| compound | space group | case | theory | remark | calculated band gap [eV] | expt. |
|---|---|---|---|---|---|---|
| TiO2 | Fd-3m | - | LDA | - | 3.36 | TiO2 (anatase, I41/amd): band gap 3.3 eV (approximate value) |
| MgCdCo₂O₄ | P3m1, trigonal | - | PBE | not the ground state | 0.00 | - |
| ZnCdV₂O₇ | C2, monoclinic | C2 order with 33% unlike pairs | PBEsol | - | 2.23 | - |
| sinoite (Si₂N₂O) | - | -1% biaxial strain in the (100) plane | PBE0@PBE | - | 7.35 | - |
| HfSnO₄ | Cmmm, orthorhombic | - | PBE | - | 2.15 | - |
| Mg₄SSeTe₂ | P4̄2m, tetragonal | - | HSE06@PBE | - | 2.54 | - |
| AlB2P2Sb | P3m1 | at 5 GPa | PBE | - | 0.26 | - |
| Ga₂ScAlO₆ | P1, triclinic | +0.5% biaxial strain in the (100) plane | PBEsol | - | 3.01 | - |
| MgGa₂SiO₆ | P6̄m2, hexagonal | at 3 GPa | GW (G0W0 from PBEsol) | - | 2.17 | - |
| W₂MoS₃Se₃ | - | ultrathin sheet, +2.4% uniaxial strain in its plane, at right angles to a shortest lattice vector, other dimensions held | GLLB-SC | - | 2.17 | - |
| cubic BaHfS₃ | - | - | PBE | - | 0.72 | - |
| Mg₂HfSnO₆ | I4/m, tetragonal | - | mBJ | - | 4.42 | - |
| Al3ScN4 | P-43m | +1.6% uniaxial strain along [110] | B3LYP | - | 4.98 | - |
| Hf₃ZrO₈ | P4̄2m, tetragonal | - | PBEsol | - | 4.36 | - |
| SnGeSi₂O₈ | P2/m, monoclinic | -2.4% biaxial strain in the (001) plane | HSE06@PBE | - | 4.42 | - |
| TiGeO₄ | P4̄2₁m, tetragonal | -0.75% biaxial strain in the (001) plane | PBE0 | - | 3.95 | - |